Calculations on the Li interstitial paired with B incorporated on the Si sublattice in alpha-quartz SiO$_{2}$ (charge 0, C1 but nearly C2 symmetry, local vibrational mode: the 3rd highest of 4, in a phonon gap) with r2SCAN (remark: its lab check passed, but had no case like this) yield a harmonic vibrational frequency shift on substituting ¹⁰B for the defect's ¹¹B of 20.8 cm^-1.
Calculations on Ta(HI)(NH)I* → Ta(NH)I* + HI* on the N-terminated ε-TaN(10$\bar{1}$1) surface with rev-vdW-DF2 (remark: this method missed its lab check) yield an activation energy (E$_{a}$) relative to the adsorbed reactant state of 0.13 eV.
With PBEsol, we obtain for the band of the O-C stretch of CH3 bonded to O (the lower in wavenumber of 2 such; 2 modes per cell) at the reacting site after the step O-H* + Hf(OMe)4 → O-Hf(OMe)3* + MeOH on hydroxylated m-HfO$_{2}$($\bar{1}$11) with 2.3 terminal and 2.3 bridging OH groups per nm² (cell area 1.3 nm²) (remark: not checked against measurements; the product may have lower forms) an integrated IR absorption intensity per cell, polarised along the surface normal of 21 km/mol.
Calculations on the reaction nPrCOOH → C4H7O* + O* + H* (in which further bonds part too; nPrCOOH = butanoic acid) on bare Mo(110) slab (1.12 nm² supercell) with rev-vdW-DF2//r²SCAN+rVV10 (remark: not checked against measurements; other bonds change too) yield a reaction energy with the products still adsorbed, referenced to the separated reactants of -4.22 eV.
Calculations on the reaction Al* + F* + HNMe2(g) → Al(NMe2)* + HF(g) at a top Al atom (originally bonded to 5 F) on α-AlF3(11-20) (1.39 nm² cell) with ωB97M-V//r²SCAN+rVV10 (remark: not checked against measurements) yield a reaction energy of the ligand's uptake of 0.60 eV.
With ωB97M-V//r²SCAN+rVV10, we obtain for the reaction O-H* + O-Co(C5H5)* → (O)2Co* + CpH (later ligand exchange; following O-H* + CoCp2 → O-Co(C5H5)* + CpH; the grafted Co is bonded to one O and two OH of the surface) on hydroxylated α-Al$_{2}$O$_{3}$(0001) surface (15.3 bridging OH nm⁻²) (1.37 nm² surface cell) (remark: r2SCAN+rVV10 missed its lab check on barriers; a spin crossing wasn't calculated; the reference surface isn't in its lowest form; the surface rearranged as it relaxed) a ΔE‡ (from the start of the path) of 1.83 eV, an activation energy of the reverse reaction starting from the adsorbed products of 0.47 eV and an overall barrier height, largest energy difference between any state and a later, higher one, counting desorption of 2.66 eV.
With PBE0-D3(BJ)//ωB97X-D3(BJ), we obtain for the gas-phase dissociative electron attachment e⁻ + ZnCl2(SMe2) → ZnCl(SMe2) + Cl⁻ (remark: not checked against measurements) a thermochemical threshold E$_{th}$(0 K) of 1.01 eV.
With r²SCAN+rVV10, we obtain for a C atom (in CO; bonded to O, and to Ni of the surface) of reacted Ni(CO)4 (split into C3NiO3 (on Al and Ni) and CO (on Ni)) on clean NiAl(110) surface (surface coverage 1.08 nm⁻²) (remark: other products may be lower) a C-O bond distance of 1.15 angstrom, an adsorbate–substrate bond distance d(C–Ni) of 1.75 angstrom and a perpendicular height above the outermost heavy atom of the adsorbate-free substrate of 1.8 angstrom.
With HSE06, we obtain for Mg on Si's site in 3C-SiC (F-43m) a trap level E$_{t}$ − E$_{v}$ (0/1+) of 0.40 eV, a donor ionization energy (0/1+) of 1.82 eV, an acceptor ionization energy (1-/0) of 0.90 eV, a trap depth E$_{c}$ − E$_{t}$ (1-/0) of 1.33 eV, a trap level E$_{t}$ − E$_{v}$ (2-/1-) of 1.24 eV and a trap depth E$_{c}$ − E$_{t}$ (2-/1-) of 0.99 eV.
Calculations on the reaction Ru(C2H5)Cp(CO)2* → Ru(C2H4)Cp(CO)2* + H* on Ru(0001) precovered with 1.9 (Cp) per nm² (1.59 nm² cell) with optB88-vdW//rev-vdW-DF2 (remark: the same calculation in rev-vdW-DF2 missed its lab check on clean surfaces' barriers) yield an activation energy (E$_{a}$) relative to the adsorbed reactant state of 0.95 eV, an apparent activation energy relative to the gas-phase reactant of -1.75 eV and a ΔE$_{TS}$ relative to the clean surface (gas-phase reference for both) of 0.13 eV.
With r²SCAN+SOC, we obtain for BaCu$_{2}$As$_{2}$ (I4/mmm, #139) (relaxed using the r2SCAN functional) a v$_{F}$ (Fermi-surface average) of 5.68 ×10⁵ m/s.
Calculations on the Σ29 (730)[001] symmetric tilt grain boundary in fcc Ir with PBEsol (remark: the same calculation in r2SCAN missed its lab check) yield a grain boundary energy of 2.028 J/m2.
Calculations on the reaction Mo(CO)6 → Mo(CO)5* + CO on AlN(0001) with 0.75 ML NH$_{2}$ + 0.25 ML NH$_{3}$ on the surface Al atoms (A = 1.00 nm², P = 10 Pa) with transition-state theory on ωB97M-V//r²SCAN+rVV10 (remark: not checked against measurements; the polar slab has an unscreened field) yield an Arrhenius activation energy for desorption of the gaseous product at 250 °C of 0.11 eV and a log10 of the desorption rate constant of the gaseous product in s⁻¹ at 250 °C of 12.7.
With r²SCAN+rVV10, we obtain for initially bare β-Si3N4(10-10), after adsorbing 3.0 Cl per nm² (1.32 nm² cell) (remark: a rebuilt layer, which a real surface needn't reach) an initial mean Bader charge of surface Si later bonded to 1 added Cl of 3.11 e, a Q$_{Bader}$ (mean, after modification) of surface Si bonded to 1 added Cl of 3.18 e, a starting mean length of the surviving Si–N back bonds at surface Si to which 1 added Cl will be bonded of 1.666 angstrom and a mean interatomic distance along intact Si–N back bonds in the modified surface, for surface Si binding 1 added Cl of 1.730 angstrom.
With r2SCAN, we obtain for an SnS-type monolayer of SnS (at -2% strain along the zigzag axis with the other axis held, relaxed from a polar start) (remark: not checked against measurements) a σ_2D along the armchair direction (tensile > 0) of -0.35 N/m and an in-plane 2D stress along zigzag (negative if compressive) of -0.85 N/m.
Calculations on the surface reaction CHNH_ads → CNH_ads + H_ads on NiSi(111), Ni/Si termination with r²SCAN+rVV10//rev-vdW-DF2 (remark: not checked against measurements) yield a reaction energy for separately adsorbed reactants and products of 0.35 eV.
Calculations on Ge-doped polar orthorhombic Hf$_{0.5}$Zr$_{0.5}$O$_{2}$ (Pca2₁) with Ge on 9.38% of cation sites (zero stress, single Zr$_{15}$Hf$_{14}$Ge$_{3}$O$_{64}$ SQS, single domain, axis 1 ∥ long axis, axis 3 ∥ P (fluorite reference)) with LDA (remark: not checked against measurements; uncertain, as one strain is very soft) yield a d33 piezoelectric coefficient of -2.8 pm/V, a d31 piezoelectric coefficient of -3.6 pm/V, a d32 piezoelectric coefficient of -2.0 pm/V, a d15 piezoelectric coefficient of -4.4 pm/V and a d24 piezoelectric coefficient of 14.3 pm/V.
With r²SCAN+rVV10+SOC, we obtain for GaTe (monolayer, free-standing), defect: V_Ga (remark: such values missed their lab check) a trap level E$_{t}$ − E$_{v}$ (0/1+) of -0.22 eV, a donor ionization energy (0/1+) of 1.93 eV, a vacuum-referenced (+1/0) charge transition level of -5.63 eV, an acceptor ionization energy (1-/0) of 0.63 eV, a trap depth E$_{c}$ − E$_{t}$ (1-/0) of 1.08 eV and a vacuum-referenced (0/-1) charge transition level of -4.78 eV.
Calculations on rhombohedral InGaZnO$_{4}$ (R3m) with Ti substituting for 25% of the Zn (3.1×10²¹ dopants per cm³) (crystal with separate Ga and Zn layers, neutral dopants in a periodic supercell, undoped r2SCAN lattice parameters, without SOC) with HSE06 on r²SCAN geometries (remark: not checked against measurements; dopant states pin the Fermi level, so the carrier count is an estimate) yield a cell volume times rms matrix element of the dopant potential between conduction states separated by 1.12 Å⁻¹ and lying 2.69 eV from the band edge of 8 eV Å³.
With r²SCAN-D4//ωB97X-D3(BJ), we obtain for dissociative electron ionisation of isolated Co(SiH$_{3}$) (products: Co⁺, SiH$_{3}$, 2 e⁻) (remark: not checked against measurements) a thermochemical threshold E$_{th}$(0 K) of 10.38 eV.
With ωB97M-V//PBE0-D3(BJ), we obtain for the gas-phase reaction BMe2(NC4H8) → BMe2 + NC4H8 (NC4H8: pyrrolidino) (remark: not checked against measurements) an enthalpy of bond dissociation at 298 K of 521.4 kJ mol⁻¹, a ΔG (298 K, 1 bar) of 463 kJ mol⁻¹, a ΔG (500 K, 1 bar) of 421 kJ mol⁻¹ and a ΔG (700 K, 1 bar) of 380 kJ mol⁻¹.
With PBE0-D3(BJ)//ωB97X-D3(BJ), we obtain for dissociative electron ionization of gaseous GeH$_{2}$(CF$_{3}$) to GeH$_{2}$⁺ (as an ion–neutral complex), CF$_{3}$ and 2 electrons (remark: not checked against measurements) a thermochemical threshold E$_{th}$(0 K) of 10.87 eV.
With HSE06, we obtain for La incorporated on the Zr sublattice in monoclinic ZrO$_{2}$ (charge +2, spin 3/2, about C1 symmetry, nucleus: O with 3 Zr at 2.09 to 2.27 Å and 1 O at 2.31 Å, 5.33 Å from the atom with the most spin) (remark: a lower, rearranged state exists) a ¹⁷O Fermi contact term of -18.3 MHz, an anisotropic part b of the ¹⁷O hyperfine interaction (A∥ = a$_{iso}$ + 2b) of -22.4 MHz, a ¹⁷O C$_{Q}$ of -7.01 MHz, an asymmetry parameter η of 0.22, a Voronoi atomic spin population ρ of 0.424 electrons and a s-orbital spin population in the atom's PAW sphere of 0.010 electrons.
Calculations on the reaction Hf(NEtMe)4 → Hf(NEtMe)3* + NEtMe* (Hf(NEtMe)4 = tetrakis(ethylmethylamido)hafnium) on clean TiN(100) surface (1.16 nm² supercell) with optB88-vdW//r²SCAN+rVV10 (remark: r2SCAN+rVV10 missed its lab check on barriers; crowded by its periodic images) yield a barrier height measured from the adsorbed state of 1.37 eV and an E$_{TS}$ relative to the separated reactants of -1.31 eV.
With r²SCAN-D4//ωB97X-D3(BJ), we obtain for the gas-phase reaction MoCl5 + SiH(NH2)3 → MoHCl4 + SiCl(NH2)3 (second reactant: a molecular model of a hydride on nitride; surface modeled: silicon nitride) (remark: not checked against measurements) a heat of reaction ΔH at 298 K of -48.4 kJ mol⁻¹.
Calculations on the reaction SiH3* → SiH2* + H* (decomposition of an adsorbed fragment; the group's H moves to a surface Si atom that is three or more bonds from its site, and its Si atom bonds to a surface Si atom that is bonded to its site) at the two atoms of one dimer (Si-SiH3 and Si-H) on Si(001)-(2×1), otherwise clean, 1 subsurface Ge atom under the site (2.36 nm² surface cell) with r²SCAN+rVV10 (remark: a bare dimer is flat rather than buckled in some state; a structure isn't fully relaxed) yield a zero-point energy difference between transition state and initial state of -0.06 eV.
Calculations on gaseous P(SiH3) (name: (silyl)phosphorus) with ωB97M-V//ωB97X-D3(BJ) yield a P 3p contribution to the hole orbital after ionisation without geometry relaxation of 90 %, a H 1s contribution to the hole orbital after ionisation without geometry relaxation of 8 % and an rms radius of the orbital vacated by ionization without geometry relaxation of 1.6 angstrom.
Calculations on an O atom (bonded to 2 In and 1 Zn; 2.88 Å from the defect) at interstitial H (charge -1; as H on metal; nearest metals In at 1.8 Å, In at 2.9 Å, Zn at 3.3 Å, In at 3.4 Å and Zn at 3.5 Å) in InGaZnO$_{4}$ (amorphous, low density, 5.24 g/cm³) with LAK on r²SCAN geometries (remark: such values missed their lab check; a learned potential made the glass; usually not the lowest form at this charge) yield a ¹⁷O quadrupole coupling constant (C_Q) of 3.83 MHz.
With HSE06-D3(BJ)//r²SCAN+rVV10, we obtain for the reaction O-H* + Hf(NMe2)4 → O-Hf(NMe2)3* + HNMe2 (Hf(NMe2)4 = tetrakis(dimethylamido)hafnium) at a full inhibitor layer of bis(dimethylamino)dimethylsilane (bound by SiMe2(NMe2)2 + 2 H* → SiC4H13N* + C2H7N; 2.0 per nm²), less one molecule per cell, on amorphous WO$_{3}$ with 4.1 × 10¹⁴ OH/cm² (model of W native oxide) (1.46 nm² supercell) (remark: not checked against measurements; from a constrained structure, not a true saddle; one patch of a glass that a learned potential made; the true top may be higher) an E$_{TS}$ relative to the separated reactants of -0.02 eV, a barrier height measured from the adsorbed state of 0.94 eV and a transition-state energy difference between the inhibited and uninhibited surfaces (inhibited − uninhibited, each at its best site) of 1.23 eV.
With r2SCAN, we obtain for an O atom (bonded to 1 Ga and 2 Zn; 3.06 Å from the defect) at an O vacancy holding one H (charge -1; as H on metal; the missing O was bonded to 4 Zn; nearest metals Zn at 1.5 Å, Zn at 1.7 Å, In at 2.1 Å, Zn at 2.7 Å and Zn at 3.3 Å) in a-In–Ga–Zn–O with cation ratio In:Ga:Zn = 1:1:4 (remark: not checked against measurements; a learned potential made the glass; it may ionize in a larger cell; metals trap two of the electrons, and in HSE06 such forms are almost never as stable as charge +1; without the cell's charged background, about 0.2 eV higher per unit of positive charge; with the core hole its sign may differ) an initial-state O 1s core-level binding energy shift relative to the O average in the defect-free film of -0.12 eV and a ΔE$_{B}$(O 1s, initial state) with respect to the same site in the defect-free cell of 0.01 eV.
Calculations on a short-circuited TiN(111)/ZrO$_{2}$(001)/TiN(111) capacitor with a polar Pca2_1 film and Ti-terminated electrodes (4 cation planes thick, rock-salt TiN strained to fit the film, abrupt single-domain model, polarization counted from cubic fluorite, polarity named as it started) with r²SCAN+rVV10 (remark: not checked against measurements) yield a mean out-of-plane polar shift between the cation and anion sublattices in the bulk of 0.29 angstrom.
With PBEsol, we obtain for polar orthorhombic (Pca21) Hf$_{0.5}$Zr$_{0.5}$O$_{2}$ with Ba on 3.12% of the cation sites and compensating vacancies on 1.56% of the O sites (zero stress, single Zr$_{16}$Hf$_{15}$BaO$_{63}$ SQS, single domain, axis 1 ∥ long axis, axis 3 ∥ P (fluorite reference)) (remark: not checked against measurements) a d33 piezoelectric coefficient of -2.3 pm/V, a d31 piezoelectric coefficient of -2.3 pm/V, a d32 piezoelectric coefficient of -3.3 pm/V, a d15 piezoelectric coefficient of -3.1 pm/V, a d24 piezoelectric coefficient of 7.7 pm/V and an effective piezoelectric coefficient d33,f of a clamped film along c of -4.08 pm/V.